PBEsol predicts that HfTa3SiC2 [Cmcm] has a density of states within about 0.4 eV of the Fermi energy of 0.368 states/eV per atom, an arithmetic mean of the Voigt and Reuss shear moduli of 115.3 GPa, a Young's modulus (Voigt–Reuss–Hill average) of 298.5 GPa, a Poisson's ratio (Hill) of 0.294, a polycrystalline longitudinal sound velocity of 5.425 km/s and a transverse acoustic velocity v_T in polycrystalline form of 2.930 km/s. r2SCAN predicts that monoclinic FeCoNi2B4 [Pm, #6] (+1.5% uniaxial strain along [100]) has a unit-cell parameter a of 3.949 Å, a unit-cell parameter b of 2.976 Å, a lattice parameter c of 5.298 Å, a theoretical density of 7.346 g/cm^3, an average nearest-neighbor distance of 1.950 Å and a shortest Co–neighbor distance in the first coordination shell of 2.100 Å.